Computed values

Cd1 Cl6 Si1 [R-3] | DD-r²SCANH+SOC | theoretical direct gap Eg,dir: 5.001 eV
cristobalite-type AlPO4 [I-4], [100] axis strained uniaxially by +0.75% | DFT-r2SCAN | theoretical direct gap Eg,dir: 6.457 eV
LiNCO [R-3] | DFT-HSE06 | theoretical direct gap Eg,dir: 6.488 eV
Cs1 H1 Se3 [P2_1] | PBE0 | theoretical direct gap Eg,dir: 3.004 eV